According to LAK on r2SCAN geometries, an O atom (neighbours Zn at 1.99 Å (which has 4 O), In at 2.07 Å (6 O), In at 2.11 Å (6 O), In at 2.61 Å (5 O); 2.44 Å from the defect) at interstitial H (charge -1; as H on metal; nearest metals In at 1.8 Å, In at 1.9 Å, Zn at 3.0 Å, In at 3.2 Å and Ga at 3.2 Å) in amorphous In-Ga-Zn oxide (In:Ga:Zn = 3:2:1) (remark: such values missed their lab check; a learned potential made the glass; usually not the lowest form at this charge; includes a lasting rearrangement of the glass) has a nuclear quadrupole coupling constant C_Q of ¹⁷O of -3.39 MHz and a η (EFG) of 0.82.

At the LAK on r2SCAN geometries level, an O atom (bonded to 3 Ga at 1.82 to 1.99 Å) in amorphous Ga-Zn oxide (Ga:Zn = 5:1) (defect-free, quenched sample 6) (remark: such values missed their lab check; a learned potential made the glass; the sign means little, as η is near 1) shows a nuclear quadrupole coupling constant C_Q of ¹⁷O of -3.99 MHz.

According to LAK on r2SCAN geometries, an O atom (bonded to 1 Ga and 2 Zn at 1.83 to 2.00 Å) in amorphous ternary oxide containing gallium and zinc in a mole ratio of 2 to 1 (quenched structure 4, no defects) (remark: such values missed their lab check; a learned potential made the glass) has a nuclear quadrupole coupling constant C_Q of ¹⁷O of -3.48 MHz.

According to r2SCAN with semicore states, an O atom (bonded to 3 In and 1 Ga at 1.93 to 2.32 Å) in amorphous ternary oxide containing indium and gallium in a mole ratio of 3 to 1 (quenched structure 5, no defects) (remark: such values missed their lab check; a learned potential made the glass) has a nuclear quadrupole coupling constant C_Q of ¹⁷O of 2.71 MHz.

According to DFT (r2SCAN), an O atom (bonded to 3 Ga; 3.00 Å from the defect) at an O vacancy (charge 0; the missing O was bonded to 2 Ga and 1 Zn; nearest metals Ga at 1.5 Å, Ga at 1.6 Å, Zn at 2.3 Å, Zn at 3.3 Å and Ga at 3.6 Å) in amorphous Ga-Zn oxide (Ga:Zn = 1:1) (remark: such values missed their lab check; a learned potential made the glass) has a nuclear quadrupole coupling constant C_Q of ¹⁷O of 5.88 MHz and a η (EFG) of 0.37.

According to r2SCAN with semicore states, an O atom (bonded to 3 Ga and 1 Zn at 1.84 to 2.19 Å) in non-crystalline In–Ga–Zn oxide with [In]:[Ga]:[Zn] = 1:4:1 (quenched structure 4, no defects) (remark: such values missed their lab check; a learned potential made the glass) has a nuclear quadrupole coupling constant C_Q of ¹⁷O of 3.48 MHz.

At the r2SCAN with semicore states level, an O atom (bonded to 2 In and 1 Ga at 1.92 to 2.05 Å) in amorphous ternary oxide containing indium and gallium in a mole ratio of 1 to 5 (quenched structure 7, no defects) (remark: such values missed their lab check; a learned potential made the glass) shows a nuclear quadrupole coupling constant C_Q of ¹⁷O of 5.91 MHz.

According to DFT (r2SCAN), an O atom (bonded to 1 In and 2 Ga; 2.99 Å from the defect) at interstitial H (charge -1; as H on metal; nearest metals In at 1.9 Å, In at 1.9 Å, In at 2.8 Å, Ga at 3.0 Å and Ga at 3.1 Å) in non-crystalline In–Ga–Zn oxide with [In]:[Ga]:[Zn] = 2:3:1 (remark: such values missed their lab check; a learned potential made the glass; usually not the lowest form at this charge; includes a lasting rearrangement of the glass) has a nuclear quadrupole coupling constant C_Q of ¹⁷O of 4.74 MHz and a η (EFG) of 0.53.

At the HSE06 on r2SCAN geometries level, an O atom (bonded to 2 Ga and 1 Zn; 3.17 Å from the defect) at an O vacancy (charge +2; the missing O was bonded to 2 Ga and 1 Zn; nearest metals Ga at 1.4 Å, Zn at 2.2 Å, Ga at 2.5 Å, Zn at 2.7 Å and Zn at 2.8 Å) in amorphous In-Ga-Zn oxide (In:Ga:Zn = 2:1:3) (remark: such values missed their lab check; a learned potential made the glass; includes a lasting rearrangement of the glass) shows a nuclear quadrupole coupling constant C_Q of ¹⁷O of -3.38 MHz.

According to r2SCAN with semicore states, an O atom (bonded to 2 In and 2 Ga at 1.85 to 2.40 Å) in amorphous ternary oxide containing indium and gallium in a mole ratio of 1 to 2 (quenched structure 8, no defects) (remark: such values missed their lab check; a learned potential made the glass; the sign means little, as η is near 1) has a nuclear quadrupole coupling constant C_Q of ¹⁷O of -4.18 MHz.

At the LAK on r2SCAN geometries level, an O atom (bonded to 3 Ga; 3.93 Å from the defect) at an O vacancy holding one H (charge -1; as H on metal; the missing O was bonded to 1 Ga and 2 Zn; nearest metals Zn at 1.2 Å, Zn at 1.8 Å, Ga at 1.9 Å, Zn at 3.3 Å and Ga at 3.8 Å) in low-density a-InGaZnO4 (ρ = 5.53 g/cm³) (remark: such values missed their lab check; a learned potential made the glass; it may ionize in a larger cell; metals trap two of the electrons, and in HSE06 such forms are almost never as stable as charge +1) shows a nuclear quadrupole coupling constant C_Q of ¹⁷O of 3.84 MHz.

According to DFT (r2SCAN), an O atom (bonded to 1 In and 2 Zn; 2.76 Å from the defect) at interstitial H (charge +1; as a hydroxyl; nearest metals Zn at 2.3 Å, Zn at 2.5 Å, In at 2.8 Å, In at 2.8 Å and In at 3.0 Å) in amorphous ternary oxide containing indium and zinc in a mole ratio of 1 to 3 (remark: such values missed their lab check; a learned potential made the glass; includes a lasting rearrangement of the glass) has a nuclear quadrupole coupling constant C_Q of ¹⁷O of 4.33 MHz and a η (EFG) of 0.57.

At the r2SCAN with semicore states level, an O atom (bonded to 2 Ga and 1 Zn at 1.87 to 1.96 Å) in non-crystalline In–Ga–Zn oxide with [In]:[Ga]:[Zn] = 1:3:2 (quenched structure 6, no defects) (remark: such values missed their lab check; a learned potential made the glass) shows a nuclear quadrupole coupling constant C_Q of ¹⁷O of 4.47 MHz.

According to HSE06 on r2SCAN geometries, an O atom (bonded to 3 In and 1 Zn; 3.96 Å from the defect) at interstitial H (charge +1; as a hydroxyl; nearest metals In at 2.6 Å, In at 2.7 Å, In at 2.7 Å, In at 2.8 Å and In at 2.9 Å) in amorphous In-Zn oxide (In:Zn = 1:1) (remark: such values missed their lab check; a learned potential made the glass) has a nuclear quadrupole coupling constant C_Q of ¹⁷O of -2.60 MHz.

At the r2SCAN with semicore states level, an O atom (bonded to 2 In and 1 Zn at 1.98 to 2.25 Å) in amorphous ternary oxide containing indium and zinc in a mole ratio of 2 to 1 (quenched structure 7, no defects) (remark: such values missed their lab check; a learned potential made the glass) shows a nuclear quadrupole coupling constant C_Q of ¹⁷O of 3.72 MHz.

According to r2SCAN with semicore states, an O atom (bonded to 3 Ga at 1.85 to 1.95 Å) in amorphous Ga2O3 (a-Ga2O3) (quenched structure 8, no defects) (remark: such values missed their lab check; a learned potential made the glass) has a nuclear quadrupole coupling constant C_Q of ¹⁷O of 5.01 MHz.